Cs$_3$NaCr$_2$Cl$_9$ [No. 164] by r2SCAN+U+rVV10 shifted to the HSE06 gap => calculated absorption onset energy minus bandgap 0.01 eV, photon energy at which the direct absorption coefficient reaches 10 μm⁻¹ 0.67 eV, absorption coefficient at 589 nm from direct transitions 0.60 per μm, ideal solar cell efficiency for a 0.5 μm thick absorber with direct absorption only 12.5 %